Simulation summary

Formula	Space group	Method	Remark	Smallest principal value of the lattice thermal conductivity tensor at 300 K from the Boltzmann transport equation with r²SCAN+U [W/(m·K)]	Directionally averaged κ_L at 300 K (BTE, r2SCAN+U) [W/(m·K)]	Average κ_lat (r2SCAN+U, 300 K, grain size 20 nm) [W/(m·K)]
Mg₄VO₅	I4/m	Boltzmann equation in r2SCAN+U	without scattering by spins	33.12	33.52	10.5